Computed values

Formula	Symmetry	Theory	Fe 3d orbital occupancy per atom	Fe 3d-band center vs. VBM (occupied states) [eV]	O 2p orbital occupancy per atom	O 2p-band center vs. VBM (occupied states) [eV]	F 2p orbital occupancy per atom	F 2p-band center vs. VBM (occupied states) [eV]
Fe10OF19	P1	r2SCAN+U	6.1	-3.67	5.2	-3.41	5.7	-5.62